| Crystal | Space group | System | Theory | Result |
|---|---|---|---|---|
| YSbS3 | P21/m | (010) surface, 12.2 Å film | vdW-DF3-opt1 | electron affinity 3.77 eV |
| CdHg2ZnS4 | I-42m | B substituting for Zn, 1 in 4 | r²SCAN | substitution energy 2.51 eV |
| YScAuAg | - | (110) film, about 10 Å thick, with Zn for the outermost Ag | MS0 | work function 3.56 eV |
| As5PY6 | C2/m | Sr(Y) defect (site 1 of 2), 1 in 18 | OFR2 | density of states within about 0.4 eV of the Fermi level 0.159 states/eV per atom |